| crystal | space group | functional | remark | energy relative to the composition-weighted average of YIr and YAg in their Pm3̄m forms [meV atom⁻¹] |
|---|---|---|---|---|
| Y3AgIr2 | P-3m1 | revTPSS | doubtful: it includes the strain energy of another functional's geometry | -42.35 |